## amorphous Ga-Zn mixed oxide with a molar Ga-to-Zn ratio of 1:1, O atom (bonded to 3 Ga; 2.88 Å from the defect) at an O vacancy (charge 0; the missing O was bonded to 1 Ga and 2 Zn; nearest metals Ga at 1.4 Å, Zn at 1.5 Å, Zn at 1.8 Å, Ga at 3.3 Å and Ga at 3.4 Å)
r²SCAN results
remark: such values missed their lab check; a learned potential made the glass
quadrupole coupling C_Q of ¹⁷O: 5.52 MHz
field-gradient asymmetry η: 0.26

## amorphous In-Zn mixed oxide with a molar In-to-Zn ratio of 1:1, O atom (bonded to 3 In; 3.71 Å from the defect) at interstitial H (charge -1; as a hydroxyl; nearest metals Zn at 2.6 Å, Zn at 2.6 Å, In at 2.7 Å, In at 2.7 Å and Zn at 3.0 Å)
LAK on r2SCAN geometries results
remark: such values missed their lab check; a learned potential made the glass; it may ionize in a larger cell; metals trap two of the electrons, and in HSE06 such forms are almost never as stable as charge +1; includes a lasting rearrangement of the glass
quadrupole coupling C_Q of ¹⁷O: 4.39 MHz

## amorphous In-Ga-Zn oxide (In:Ga:Zn = 2:3:1), O atom (bonded to 2 In and 1 Ga; 3.19 Å from the defect) at interstitial H (charge +1; as a hydroxyl; nearest metals Ga at 2.4 Å, Ga at 2.7 Å, Ga at 2.7 Å, Ga at 3.4 Å and In at 3.5 Å)
HSE06 on r2SCAN geometries results
remark: such values missed their lab check; a learned potential made the glass
quadrupole coupling C_Q of ¹⁷O: 5.54 MHz

## amorphous multicomponent oxide with In, Ga and Zn cations in a mole ratio of 1:3:6, O atom (bonded to 2 In and 2 Zn at 1.97 to 2.12 Å), defect-free, melt-quenched sample 6
r²SCAN results
remark: such values missed their lab check; a learned potential made the glass
quadrupole coupling C_Q of ¹⁷O: -2.77 MHz
field-gradient asymmetry η: 0.65

## amorphous Ga-Zn mixed oxide with a molar Ga-to-Zn ratio of 5:1, O atom (bonded to 4 Ga; to 3 Ga without the defect; 2.90 Å from the defect) at an O vacancy with one H 2.9 Å away (charge -1; as H on metal; the missing O was bonded to 3 Ga; the metals nearest to the vacant site are Ga at 1.6 Å, Ga at 1.6 Å, Ga at 2.1 Å, Ga at 3.4 Å and Ga at 3.4 Å)
HSE06 on r2SCAN geometries results
remark: such values missed their lab check; a learned potential made the glass; metals trap two of the electrons
quadrupole coupling C_Q of ¹⁷O: 3.50 MHz

## amorphous multicomponent oxide with In, Ga and Zn cations in a mole ratio of 4:1:1, O atom (bonded to 2 In and 1 Ga; 3.00 Å from the defect) at an O vacancy (charge 0; the missing O was bonded to 3 In and 1 Zn; nearest metals In at 1.9 Å, In at 2.2 Å, Zn at 2.5 Å, In at 2.6 Å and Ga at 3.2 Å)
r²SCAN results
remark: such values missed their lab check; a learned potential made the glass
quadrupole coupling C_Q of ¹⁷O: 5.24 MHz
field-gradient asymmetry η: 0.23

## amorphous In-Ga oxide (In:Ga = 1:2), O atom (bonded to 2 In and 2 Ga; 3.02 Å from the defect) at an O vacancy holding one H (charge +1; as H on metal; the missing O was bonded to 1 In and 2 Ga; nearest metals Ga at 1.7 Å, In at 2.0 Å, Ga at 2.6 Å, Ga at 3.3 Å and In at 3.4 Å)
r²SCAN results
remark: such values missed their lab check; a learned potential made the glass
quadrupole coupling C_Q of ¹⁷O: 1.35 MHz
field-gradient asymmetry η: 0.49

## amorphous multicomponent oxide with In, Ga and Zn cations in a mole ratio of 5:1:6, O atom (neighbours Ga at 2.07 Å (which has 4 O), In at 2.16 Å (4 O), In at 2.18 Å (5 O), Zn at 2.18 Å (5 O); 2.15 Å from the defect) at an O vacancy (charge 0; the missing O was bonded to 2 In and 1 Ga; nearest metals In at 1.6 Å, Ga at 1.7 Å, In at 2.4 Å, Zn at 3.3 Å and In at 3.6 Å)
r²SCAN results
remark: such values missed their lab check; a learned potential made the glass; it may ionize in a larger cell
quadrupole coupling C_Q of ¹⁷O: -2.34 MHz
field-gradient asymmetry η: 0.77

## amorphous In-Zn mixed oxide with a molar In-to-Zn ratio of 1:5, O atom (bonded to 1 In and 3 Zn; 3.08 Å from the defect) at an O vacancy (charge +2; the missing O was bonded to 4 Zn; nearest metals Zn at 2.1 Å, Zn at 2.4 Å, Zn at 2.5 Å, Zn at 3.1 Å and Zn at 3.2 Å)
HSE06 on r2SCAN geometries results
remark: such values missed their lab check; a learned potential made the glass; includes a lasting rearrangement of the glass
quadrupole coupling C_Q of ¹⁷O: 4.26 MHz

## amorphous multicomponent oxide with In, Ga and Zn cations in a mole ratio of 10:1:1, O atom (bonded to 4 In; 3.51 Å from the defect) at an O vacancy (charge +2; the missing O was bonded to 3 In and 1 Zn; nearest metals In at 2.0 Å, Zn at 2.2 Å, In at 2.2 Å, In at 2.9 Å and Zn at 3.1 Å)
HSE06 on r2SCAN geometries results
remark: such values missed their lab check; a learned potential made the glass; includes a lasting rearrangement of the glass
quadrupole coupling C_Q of ¹⁷O: 2.43 MHz

## amorphous multicomponent oxide with In, Ga and Zn cations in a mole ratio of 1:1:2, O atom (bonded to 2 Ga at 1.79 to 1.80 Å), defect-free, melt-quenched sample 7
r²SCAN results
remark: such values missed their lab check; a learned potential made the glass; the sign means little, as η is near 1
quadrupole coupling C_Q of ¹⁷O: 4.47 MHz
field-gradient asymmetry η: 0.93

## amorphous Ga-Zn oxide (Ga:Zn = 2:1), O atom (bonded to 2 Ga and 1 Zn at 1.81 to 1.99 Å), defect-free, quenched sample 5
HSE06 on r2SCAN geometries results
remark: such values missed their lab check; a learned potential made the glass
quadrupole coupling C_Q of ¹⁷O: 5.44 MHz

## amorphous multicomponent oxide with In, Ga and Zn cations in a mole ratio of 2:1:3, O atom (bonded to 2 In and 1 Zn; to 2 In and 2 Zn without the defect; 3.10 Å from the defect) at interstitial H (charge +1; as a hydroxyl; nearest metals Zn at 2.5 Å, Zn at 2.5 Å, Zn at 2.6 Å, In at 2.7 Å and In at 3.2 Å)
r²SCAN results
remark: such values missed their lab check; a learned potential made the glass; includes a lasting rearrangement of the glass
quadrupole coupling C_Q of ¹⁷O: -3.88 MHz
field-gradient asymmetry η: 0.89

## amorphous In-Zn mixed oxide with a molar In-to-Zn ratio of 2:1, O atom (bonded to 2 In and 2 Zn; 2.88 Å from the defect) at an O vacancy (charge 0; the missing O was bonded to 3 In; nearest metals In at 1.9 Å, In at 2.0 Å, In at 2.5 Å, Zn at 3.0 Å and Zn at 3.1 Å)
HSE06 on r2SCAN geometries results
remark: such values missed their lab check; a learned potential made the glass
quadrupole coupling C_Q of ¹⁷O: 3.12 MHz

## amorphous multicomponent oxide with In, Ga and Zn cations in a mole ratio of 1:2:1, O atom (bonded to 1 Ga and 2 Zn; to 1 In, 1 Ga and 2 Zn without the defect; 3.24 Å from the defect) at interstitial H (charge -1; as a hydroxyl; nearest metals Ga at 2.4 Å, Zn at 2.6 Å, In at 3.0 Å, Ga at 3.1 Å and Ga at 3.5 Å)
HSE06 on r2SCAN geometries results
remark: such values missed their lab check; a learned potential made the glass; it may ionize in a larger cell; metals trap two of the electrons, and in HSE06 such forms are almost never as stable as charge +1
quadrupole coupling C_Q of ¹⁷O: 5.89 MHz

## amorphous In-Ga-Zn oxide (In:Ga:Zn = 5:1:3), O atom (bonded to 2 In and 2 Zn; 3.48 Å from the defect) at interstitial H (charge -1; as a hydroxyl; nearest metals Ga at 2.3 Å, Zn at 2.4 Å, In at 2.7 Å, Zn at 2.8 Å and In at 2.9 Å)
HSE06 on r2SCAN geometries results
remark: such values missed their lab check; a learned potential made the glass; it may ionize in a larger cell; metals trap two of the electrons, and in HSE06 such forms are almost never as stable as charge +1; includes a lasting rearrangement of the glass
quadrupole coupling C_Q of ¹⁷O: -3.32 MHz